DFT results

| formula | system | functional | remark | frozen-atom removal energy (to take neutral NH far away with every atom frozen) [eV] |
|---|---|---|---|---|
| β-Si3N4(0001) with 6.0 F and 6.0 NH per nm² | recoil ejection of NH from the surface, kick along the outward normal to the group NH as a whole, which has 2 N-Si bonds to the surface and whose N lies 1.32 Å below the highest atom, 1.50 nm² cell at 0 K | HSE06 on r2SCAN geometries | not checked against measurements | 7.58 |